Computed values

Calculations on monoclinic HfO2:(N,F) (P21/c, N on 1.56% and F on 1.56% of anion sites) (unstrained Hf32O62NF supercell) with r2SCAN meta-GGA (remark: not checked against measurements) yield an energy relative to the polar o-phase (Pca2_1) of -65.0 meV per formula unit.

Calculations on Si on Ga's site with added H near the interface of Al2O3 on GaN(0001) (0.9 Å inside GaN from interface 1, Al2O3/GaN on the (0001) Ga face) with HSE06 hybrid DFT (remark: one site in one model; not checked against measurements) yield an E_bind(H) (isolated-atom reference, exothermic positive, E_F = E_CBM of GaN) of 1.80 eV.

Calculations on an added nickel atom in amorphous silicon oxycarbide with 9% C and no H (Fermi level at the middle of the band gap) with PBEsol on r²SCAN geometries (remark: not checked against measurements; the glass is a bond-switching model) yield a lowest-energy charge state of 0.00 e.

Calculations on the gas-phase dissociative ionization e⁻ + AlCl3(NMe3) → AlCl2(NMe3) + Cl⁺ + 2 e⁻ with CCSD(T)//ωB97X-D3(BJ) (remark: not checked against measurements) yield a thermochemical reaction threshold ΔE(0 K) of 18.31 eV.

With PBEsol on r²SCAN geometries, we obtain for La diffusing by the vacancy mechanism in AlIr (Pm-3m) (substitutional on the Ir site, paired with V_Ir) (remark: the same calculation in r2SCAN missed its lab check; may not be converged with the cell's size; an upper bound) an activation energy of diffusion at a fixed vacancy concentration of 3.12 eV.

Calculations on the C–Sc complex (C_{O}–Sc_{Zr}) in monoclinic zirconium dioxide (charge 0, spin 1/2, on the O site with 3 Zr at a mean 2.09 Å, about C1 symmetry, nucleus: Zr with 6 O at 2.04 to 2.34 Å and 1 C at 2.41 Å, 2.41 Å from the atom with the most spin) with r²SCAN on HSE06 geometries (remark: this charge is never the stable one) yield a C_Q(⁹¹Zr) of -29.9 MHz and an atomic spin population (Voronoi partitioning) of 0.040 electrons.

Calculations on an N atom (in C6H18N3Zr; bonded to 2 C and Zr, and to Zn of the surface; one of 2 alike) of the adsorbed product of the step Zr(NMe2)4 → Zr(NMe2)3* + NMe2* on ZnO(10-10) (wurtzite, clean surface) (θ = 0.75 nm⁻²) with HSE06 ΔSCF on r²SCAN+rVV10 geometries (remark: its lab check passed, but had no case like this; the product may have lower forms) yield an E_B(N 1s) (adsorbate-free surface E_vac = 0, calibrated to one experimental line) of 403.83 eV.

With RPBE//rev-vdW-DF2, we obtain for Pt(111) with adsorbed SiH (remark: the same calculation in rev-vdW-DF2 missed its lab check) a reaction energy of formation from gaseous SiH4 and gaseous H2 of -1.81 eV.

With DFT-LDA, we obtain for a bilayer of H-WSeTe (Se-W-Te from the bottom) sliding from AbA BaB to AbA CbC stacking (site order: bottom to top, uppercase = anion) (remark: not checked against measurements) a lattice constant a (taken from the isolated layer and kept fixed) of 3.363 angstrom, a shift in the vacuum electrostatic potential step, Δ(V_above − V_below) of -53.1 mV, a switchable P_2D (half the absolute change in vertical dipole per area) of 0.235 pC/m, an energy barrier for sliding out of AbA BaB stacking of 50.55 meV per unit cell, a sliding energy barrier per unit area from AbA BaB stacking of 5.162 meV/Å^2 and an energy barrier for sliding out of the AbA CbC configuration of 1.27 meV per unit cell.

With PBEsol on HSE06 geometries, we obtain for the Ga–Mg complex (Ga_{Al}–Mg_{Al}) in α-aluminum oxide (R-3c) (charge +1, spin 1, about C1 symmetry, nucleus: Al with 6 O at 1.82 to 1.99 Å, 6.59 Å from the atom with the most spin) (remark: the isotropic part lacks core polarization) a ²⁷Al isotropic hyperfine coupling constant of -7.65 MHz and a ²⁷Al anisotropic hyperfine constant b (A∥ = a + 2b) of 0.19 MHz.

With GGA-PBEsol, we obtain for a single Bi adatom at a close-packed step of Mo(110) an energy at the lower step edge relative to the terrace of -0.492 eV.

Calculations on the reaction [Zn(H2O)6]²⁺ + C6H12NO4⁻ ⇌ [Zn(C6H12NO4)(H2O)2]⁺ + 4 H2O in aqueous solution (ligand, in any protonation state: bicinate) with ωB97M-V/C-PCM//B3LYP-D4 with no outer waters (remark: the same calculation in ωB97M-V/SMD missed its lab check) yield a log10 of the association constant at 25 °C of 18.9.

With GGA-PBEsol, we obtain for the band of the C-C stretch of CH3 bonded to C (mixed with the N-C stretch of CH2 bonded to C and N; the 3rd highest in wavenumber of 3 such; one mode per cell) at the reacting site after the step Hf(NEtMe)4 → Hf(NEtMe)3* + NEtMe* on clean germanium (100) surface with p(2×2) dimer buckling (slab model with a cell area of 1.3 nm²) (remark: not checked against measurements; another conformer than in r2SCAN+rVV10; the product may have lower forms) an IR intensity per cell with the field normal to the surface of 14 km/mol.

With r²SCAN+rVV10, we obtain for a short-circuited Mo(110)/wurtzite Al0.67Sc0.33N(0001)/Mo(110) capacitor (8 cation planes thick, ordered alloy with zigzag chains of the rarer cation, bcc Mo strained to fit the film, abrupt single-domain model, with W in place of the metal of the electrode's first plane at its top interface, polarized toward the top interface, planes counted from the interface that the polarization points away from) (remark: not checked against measurements) a layer-resolved density of states at E_F for cation layer 1 of 0.035 per eV per cation, a layer-resolved density of states at E_F for cation layer 2 of 0.0038 per eV per cation, a layer-resolved density of states at E_F for cation layer 3 of 0.00047 per eV per cation, a layer-resolved density of states at E_F for cation layer 4 of 7.6e-05 per eV per cation, a layer-resolved density of states at E_F for cation layer 5 of 0.00022 per eV per cation and a layer-resolved density of states at E_F for cation layer 6 of 0.0010 per eV per cation.

With r²SCAN+rVV10, we obtain for a Cl atom (bonded to Mo; one of 2 alike) of intact adsorbed MoO2Cl2 on MgO with a hydroxylated (111) face carrying bridging OH at an areal density of 13.1 nm⁻² (θ = 1.09 nm⁻²) (remark: a bond of the surface opens) a chlorine–molybdenum bond length of 2.31 angstrom and a z coordinate relative to the highest non-hydrogen atom of the slab without adsorbate of 4.9 angstrom.

With DD-PBE0, we obtain for chlorine substituting for oxygen in amorphous gallium zinc oxide with Ga:Zn = 1:2 (on a host O site, original nearest neighbours Ga (1.83 Å), Ga (1.85 Å) and Zn (1.99 Å)) (remark: a learned potential made the glass; not checked against measurements; one site in one model; includes a lasting rearrangement of the glass) a Fermi level, counted upwards from the conduction band minimum, at which the ion takes two electrons and parts into a neutral O vacancy and a distant ion (charge +1) of -0.33 eV.

Calculations on diffusion of the interstitial C along the coincidence interface of B20 CoSi(001) with Ti-terminated TiN(111) (6:15 heterointerface supercell, azimuthal angle 0°, misfit strain of 1.5% and -2.4% accommodated in TiN) with RPBE (remark: the same calculation in r2SCAN missed its lab check; an idealized interface; not relaxed in its magnetic state; the interface was relaxed in a higher electronic state) yield a diffusion barrier along [100] of 1.60 eV, a diffusion barrier along [010] of 1.60 eV, a lowest activation energy for migration along the boundary minus that in the bulk of 1.10 eV and a migration barrier in the easiest direction minus the bulk's, plus the segregation energy of -2.55 eV.

Calculations on Sb-doped 2H-MoSe2 (P63/mmc) with 2.08% of Se sites substituted (6.7×10²⁰ cm⁻³) (layered bulk crystal, periodic neutral dopants, pristine r2SCAN+rVV10 cell, no SOC) with TASK on r²SCAN+rVV10 geometries (remark: the same calculation in HSE06 missed its lab check) yield a calculated change in E_g on adding as many holes to the undoped host in jellium of 0.006 eV.

Calculations on the band of the symmetric N-H stretch of hydrogen-bonded NH2 bonded to Si (one mode per cell) at the reacting site after the step N-H* + MoF6 → N-MoF5* + HF on (0001) surface of β-Si3N4 bearing 6.0 NH2 and 6.0 NH per square nanometer (slab model with a cell area of 1.5 nm²) with r²SCAN+rVV10 (remark: other bonds also changed, which the equation doesn't show; the product may have lower forms) yield a H···F/N hydrogen-bond distance of 2.38 angstrom.

With transition-state theory on PBEsol with r²SCAN+rVV10's prefactor, we obtain for Ta_1 on Os(0001) (remark: the same calculation in r2SCAN+rVV10 missed its lab check on barriers) a jump rate per path along the easiest diffusion direction at 25 °C of 300 s⁻¹, a jump rate per path along the easiest diffusion direction at 100 °C of 29000 s⁻¹, a jump rate per path along the easiest diffusion direction at 250 °C of 5.3e+06 s⁻¹ and a jump rate per path along the easiest diffusion direction at 400 °C of 9.6e+07 s⁻¹.

Calculations on Ru transport along the Σ5 (001) twist grain boundary in fcc Rh with r2SCAN meta-GGA (remark: this method missed its lab check) yield an E_a along [-130], with any defect formation energy included of 2.11 eV.

With r2SCAN meta-GGA, we obtain for the Ca–N complex (Ca_{Ga}–N_{O}) in beta-gallium(III) oxide (C2/m) (charge +3, at a 6-fold site of Ga and a 3-fold site of O, C1 symmetry, local vibrational mode: the 2nd highest of 2, an asymmetric O-N-O stretch) (remark: its lab check passed, but had no case like this) a Δω_harm (¹⁴N → ¹⁵N at the defect N) of -18.5 1/cm.

With harmonic transition-state theory on optB88-vdW//rev-vdW-DF2, we obtain for the reaction SiHCl3* → SiCl3* + H* on Si-terminated CoSi2(111) precovered with 6.3 CH2CHCH2 per nm² (periodic surface cell of 1.12 square nanometres) (remark: the same calculation in rev-vdW-DF2 missed its lab check on clean surfaces' barriers; the surface itself rearranges; the barrier may be too high, as the path starts above the reactants' lowest state; the layer rearranges into a higher form than its reference, and a lower one may exist; the search may have missed a lower arrangement of the layer; the barrier may be too low, as DFT didn't follow the whole path; may be too fast, as any rise to the separated fragments isn't counted) a log₁₀ of the forward rate constant k_f (s⁻¹) at 200 °C of -8.6, a log₁₀ of the forward rate constant k_f (s⁻¹) at 300 °C of -5.0 and a log₁₀ of the forward rate constant k_f (s⁻¹) at 400 °C of -2.4.

With r2SCAN meta-GGA, we obtain for a Zn atom (bonded to 4 O and 1 H; to 4 O without the defect; 1.99 Å from the defect) at an O vacancy with one H 2.8 Å away (charge -1; as H on metal; the missing O was bonded to 1 In, 1 Ga and 2 Zn; the metals nearest to the vacant site are Ga at 1.5 Å, In at 1.8 Å, Zn at 2.7 Å, Zn at 2.9 Å and Zn at 3.0 Å) in amorphous phase of In-Ga-Zn-O with 3:1:2 cation stoichiometry (remark: such values missed their lab check; a learned potential made the glass; it may ionize in a larger cell; metals trap two of the electrons, and in HSE06 such forms are almost never as stable as charge +1; the sign means little, as η is near 1) a QCC C_Q for Zn-67 of 10.1 MHz and a quadrupole asymmetry parameter η of 0.95.

Calculations on an O atom (bonded to Ru, and to In of the surface; one of 2 alike) of intact adsorbed RuO4 on bare InP(110) (coverage 0.68 per nm²) with r²SCAN on r²SCAN+rVV10 geometries (remark: partly dissociated, with a bond stretched by over 18%; at best metastable, as a reacted form is lower; less sure, as electrons probably drifted into a level that the hole pulls down) yield a Bader charge on O in the core-hole state, including the charge of the hole of -0.60 e and an increase in the adsorbate's Bader electron population with the core hole (an overestimate of the charge transfer) of 0.56.

Calculations on the etch step (*O)3SiF + PF5(g) → (*O)2SiF2 + *OPF4 (PF5 breaking the Si-O back bond) on amorphous SiO2 with a surface OH concentration of 4.1 × 10¹⁴ cm⁻² (Si center, neighbors before reaction F (1.58 Å), O (1.60 Å), O (1.61 Å) and O (1.63 Å), scission of the 1.60 Å bond, 1.45 nm² cell) with HSE06-D3(BJ)//r²SCAN+rVV10 (remark: r2SCAN+rVV10 missed its lab check on barriers; one patch of a glass that a learned potential made; one site of one small amorphous model; the reference surface relaxed to a lower form; the surface is metastable, as it has a lower form) yield a reaction barrier measured from the adsorbed initial state of 1.39 eV, a transition-state energy relative to the separated reactants of 0.94 eV, a backward barrier of 0.78 eV and a ΔE‡_overall (maximum of E_j − E_i with state j after state i) of 1.39 eV.

With r²SCAN ΔSCF on r²SCAN+rVV10 geometries, we obtain for a surface O atom (bonded to 2 Ru, and to Si of the adsorbate; 0.6 Å above the adsorbate-free surface's top heavy atom) beside reacted SiH2(NEt2)2 (split into C8H20N2Si (on O and Ru) and 2 × H (on Ru)) on O-precovered Ru(0001) (0.25 ML, hcp sites, 2×2) (θ = 0.57 nm⁻²) (remark: its lab check passed, but had no case like this; other products may be lower) an O 1s core-level binding energy relative to E_F (calibrated against one experimental peak) of 529.76 eV.

Calculations on the etch step (*Si)GeCl3 → *SiCl + GeCl2(g) (GeCl2 leaving; once the site has reacted with 2 Cl2) on Si0.5Ge0.5(100)-(2×1), with one Cl on each dimer atom (at the Ge that starts bonded to Cl at 2.18, Cl at 2.18, Cl at 2.20, Cl at 2.77 and Si at 2.53 Å, whose 2.18 Å bond breaks, whose 2.53 Å bond breaks, 1.22 nm² cell) with r²SCAN+rVV10 (remark: this method missed its lab check on desorption; includes the strain of a crowded layer; may include the relief of strain in an etched pit; one random arrangement of the alloy; other bonds change too) yield a reaction energy for infinitely separated products of -0.42 eV and a desorption energy E_des of the volatile product of 0.14 eV.

With r2SCAN meta-GGA, we obtain for an O atom (bonded to 1 In and 2 Ga; 3.54 Å from the defect) at interstitial H (charge -1; as a hydroxyl; nearest metals Ga at 2.3 Å, Zn at 2.4 Å, Zn at 2.7 Å, In at 2.8 Å and Ga at 2.8 Å) in amorphous phase of In-Ga-Zn-O with 1:3:2 cation stoichiometry (remark: not checked against measurements; a learned potential made the glass; metals trap two of the electrons, and in HSE06 such forms are almost never as stable as charge +1; includes a lasting rearrangement of the glass; without the cell's charged background, about 0.2 eV higher per unit of positive charge; with the core hole its sign may differ) an initial-state O 1s core-level shift (CLS) from the mean O binding energy in the defect-free film of -0.02 eV and an O 1s binding energy shift without final-state effects, relative to the same atom in the absence of the defect of 0.22 eV.

Calculations on Ag on the Ga site (Ag_{Ga}) in gallium(III) nitride (charge -2, atom: Ga with 4 N at 1.86 to 1.97 Å, 3.2 Å from the defect) with r²SCAN ΔSCF (remark: such values missed their lab check, which had only other elements) yield a ΔE_B(Ga 2p) relative to the perfect crystal of -0.97 eV, an initial-state component of the gallium 2p XPS chemical shift, referenced to the defect-free host of -0.95 eV and a final-state contribution to the Ga 2p core-level shift relative to the perfect crystal of -0.02 eV.

Calculations on an O atom (neighbours Zn at 1.93 Å (which has 4 O), Zn at 1.98 Å (4 O), Zn at 2.03 Å (4 O), In at 2.25 Å (5 O)) in amorphous indium zinc oxide with an atomic In:Zn ratio of 1:3 (undefected host, quenched structure no. 7, broadening width 1 eV, energies corrected to reproduce the experimental peak in ZnO) with LAK with a full core hole on r²SCAN geometries (remark: not checked against measurements; a learned potential made the glass) yield a maximum cross-section σ_max of the 1st of 5 O K-edge absorption peaks of 1.04 Mb, an O K-edge XAS intensity at the top of peak 2 of 5 (as a cross section) of 0.88 Mb, a σ_abs at the 3rd of 5 O K-edge peaks of 0.57 Mb, an O K-edge XAS peak cross-section (peak 4 of 5) of 0.40 Mb and an O K-edge XAS peak cross-section (peak 5 of 5) of 0.34 Mb.

With LAK on r²SCAN geometries, we obtain for an O atom (bonded to 1 In, 1 Ga and 2 Zn; to 1 In, 1 Ga and 1 Zn without the defect; 2.77 Å from the defect) at an O vacancy with one H 2.1 Å away (charge -1; as H on metal; the missing O was bonded to 2 Ga and 1 Zn; the metals nearest to the vacant site are Ga at 1.4 Å, Ga at 1.4 Å, Zn at 2.1 Å, In at 3.1 Å and Zn at 3.1 Å) in amorphous In-Ga-Zn oxide (In:Ga:Zn = 1:1:2) (remark: such values missed their lab check; a learned potential made the glass; metals trap two of the electrons, and in HSE06 such forms are almost never as stable as charge +1) a ¹⁷O QCC (C_Q) of 2.34 MHz.